Compound & Symmetry & Method & Reflectance (450 nm) [%] & Reflectance (550 nm) [%] & Reflectance (633 nm) [%] & Reflectance (650 nm) [%] \\
\hline
orthorhombic GaHf2Te & No. 63 & r2SCAN+rVV10 & 38 & 40 & 42 & 43 \\
orthorhombic BiAu5 & No. 65 & DFT (r2SCAN) & 61 & 72 & 73 & 73 \\